Calculated properties

DFT (r2SCAN) predicts that In3CuSe5 [Fdd2, #43] (anion: Se) has a hydrolysis reaction energy ΔE for H2Se generation of 0.19 eV per H₂O.